{"formula": "H absorbed interstitially below the stepped Rh(211) surface", "case": "7 H adatoms per cell (9.9 nm⁻²), the most weakly bound one moved to its preferred site between 2.15 and 4.3 Å deep while the rest remain adsorbed", "xc": "RPBE on rescaled rev-vdW-DF2 geometries", "remark": "the same calculation in rev-vdW-DF2 missed its lab check on pure metals", "energy relative to the adsorbed state H* [eV]": 0.65}